First-principles data

1. tetragonal MoLaNAs in No. 129, lattice parameters set to LaRuNAs values: r2SCAN+SOC mean density of states in a window of roughly ±0.2 eV centred on E_F 0.569 states/eV per atom
2. orthorhombic ordered InTe0.5S0.5 in No. 31, +2% [001] uniaxial strain, lateral dimensions fixed: r²SCAN static dielectric constant κ 15.9
3. Ta2NbWRu2 in Cmmm, at 5 GPa: HSE (remark: without LO-TO splitting) ω_max(Γ) 252 cm^-1
4. monoclinic Bi2LuLa5O6 in No. 8: r²SCAN mean separation ⟨d⟩ between lanthanum and its 4 closest neighbors 2.437 angstrom, mean separation ⟨d⟩ between lutetium and its 4 closest neighbors 2.250 angstrom
5. orthorhombic Al4CuPtIr2 in No. 21: HSE12s computed band gap 0.00 eV
6. Y6InBiO2 in Fm-3m: r²SCAN mean density of states in a window of roughly ±0.2 eV centred on E_F 0.890 states/eV per atom
7. monoclinic Zn5MgS4Te2 in No. 8: GGA-PBEsol Debye temperature (elastic) 283.3 K
8. LaSeCl in F-43m: GGA-PBEsol RI at 193 nm 1.984, imaginary refractive index (193 nm) 1.625, directionally averaged long-wavelength refractive index 2.421, extraordinary minus ordinary refractive index 0.000